Simulation summary

Cu2Mg3Sr (space group P6/mmm, No. 191) | rev-vdW-DF2 | DOS near EF (about ±0.2 eV): 0.567 states/eV per atom
NbTiV4 (space group F-43m, No. 216) | DFT-r2SCAN | DOS near EF (about ±0.2 eV): 1.938 states/eV per atom
Ga2In2LaY (space group P-3m1, No. 164) | WC | DOS near EF (about ±0.2 eV): 0.501 states/eV per atom
Rh2TaZn (space group P4/mmm, No. 123) | HISS | DOS near EF (about ±0.2 eV): 0.491 states/eV per atom | mean magnitude of the group velocity on the Fermi surface: 5.235 10⁵ m/s
MgHf4InN2 (space group P-6m2) | DFT-HSE06 | DOS near EF (about ±0.2 eV): 0.332 states/eV per atom
Ge2NY4 (space group I4/mmm, No. 139) | optB86b-vdW | DOS near EF (about ±0.2 eV): 0.727 states/eV per atom
CSi2Sn5 (space group Cmm2, No. 35) | DFT (LDA) | DOS near EF (about ±0.2 eV): 0.369 states/eV per atom
F3OW (space group Cmcm, No. 63), +0.8% (100) biaxial strain | optB88-vdW | DOS near EF (about ±0.2 eV): 0.863 states/eV per atom | strain energy per atom: 2.176 meV per atom | mean in-plane stress σ∥ (positive = tensile): 3.319 GPa
MoGeC2 (space group P3m1), on the lattice of MoSiC2 | r²SCAN+SOC | DOS near EF (about ±0.2 eV): 0.385 states/eV per atom
Ir3Nb (space group Pm-3m, No. 221), +3% uniaxial deformation along [111] | DFT (LDA) | DOS near EF (about ±0.2 eV): 0.426 states/eV per atom | mean magnitude of the group velocity on the Fermi surface: 5.856 10⁵ m/s
Pd3TiZn2 (space group P4/mmm, No. 123) | DFT-r2SCAN | DOS near EF (about ±0.2 eV): 0.378 states/eV per atom | spin polarization near the Fermi level: 25.86 % | maximum site-projected spin moment: 0.678 μ_B | Drude ħω_p (rms average over x, y and z): 4.769 eV | Drude plasma frequency for light polarized in the basal plane: 4.522 eV | ħω_p,c: 5.228 eV
Co2FeNPd (space group P4/mmm, No. 123) | optB86b-vdW | DOS near EF (about ±0.2 eV): 0.946 states/eV per atom | spin polarization near the Fermi level: -60.96 % | maximum site-projected spin moment: 2.646 μ_B
Ta2CoAl3 (space group R-3m), at 5 GPa | DFT-HSE06 | DOS near EF (about ±0.2 eV): 0.494 states/eV per atom
MgZr3 (space group Pm-3m, No. 221) | AM05 | DOS near EF (about ±0.2 eV): 1.131 states/eV per atom
Al4N3Sb (space group P3m1), at 3 GPa | r²SCAN+SOC | DOS near EF (about ±0.2 eV): 0.115 states/eV per atom
InNb3 (space group P4/mmm, No. 123) | WC (remark: doubtful) | DOS near EF (about ±0.2 eV): 0.658 states/eV per atom | mean magnitude of the group velocity on the Fermi surface: 2.991 10⁵ m/s
AlRu3Ta (space group Cmcm, No. 63) | r²SCAN+SOC | DOS near EF (about ±0.2 eV): 0.534 states/eV per atom
GeIr2Sb (space group Pmc21, No. 26) | SOGGA11 | DOS near EF (about ±0.2 eV): 0.165 states/eV per atom
NRe3 (space group P-6m2, No. 187) | rVV10 | DOS near EF (about ±0.2 eV): 0.449 states/eV per atom | mean magnitude of the group velocity on the Fermi surface: 5.908 10⁵ m/s
PbPt2Sc (space group Fm-3m, No. 225), at the lattice parameters of ScCo2Pb | DFT-PBEsol | DOS near EF (about ±0.2 eV): 0.450 states/eV per atom | mean magnitude of the group velocity on the Fermi surface: 6.574 10⁵ m/s
B4Rh2Ta (space group Immm, No. 71) | HISS | DOS near EF (about ±0.2 eV): 0.164 states/eV per atom
CoMo4Nb (space group Cmmm, No. 65), at the lattice parameters of NbWMo4 | DFT-PBEsol | DOS near EF (about ±0.2 eV): 1.056 states/eV per atom | spin polarization near the Fermi level: 12.16 % | maximum site-projected spin moment: 1.488 μ_B
Ti3Zn2Si (space group P4/mmm) | vdW-DF3-opt2 | DOS near EF (about ±0.2 eV): 0.918 states/eV per atom
GaHfIr2 (space group I4/mmm, No. 139), -0.8% (001) biaxial strain | DFT-r2SCAN | DOS near EF (about ±0.2 eV): 0.218 states/eV per atom | mean magnitude of the group velocity on the Fermi surface: 9.201 10⁵ m/s | strain energy per atom: 2.200 meV per atom | mean in-plane stress σ∥ (positive = tensile): -2.768 GPa